Simulation summary

According to SevenNet-l3i5 (machine-learned potential), Fe_Cr⁰ in iron chromium sulfide (FeCr2S4) (space group Fd-3m) (28-atom cell, from the pure elements) has an E_form of 0.73 eV.
According to PET-OMat-S (machine-learned potential), a neutral Si vacancy in NiSi2 (space group Fm-3m) (24-atom cell, Si-rich) has an E_form of 0.90 eV.
According to DFT-PBE, As_P⁰ in ordered AlP0.5As0.5 (space group R3m) (28-atom cell, from the pure elements) has an E_form of 0.26 eV.
According to DFT-PBEsol, P_i⁰ in cesium manganese phosphide (CsMn2P2) (space group I4/mmm) (25-atom cell, from the pure elements) (remark: doubtful: the run may have ended in a false, metastable or unconverged electronic or spin state) has an E_form of 0.96 eV.